According to PBEsol at r²SCAN's lattice, the B-vacancy pair (B_{Ge}–Vac_{Si}) in zinc-blende Si0.5Ge0.5 (an ordered alloy, charge +1, C3v symmetry) has a B–Si separation averaged over 3 neighbours of the defect's boron atom (64-site supercell, single-k-point sampling) of 2.025 Å.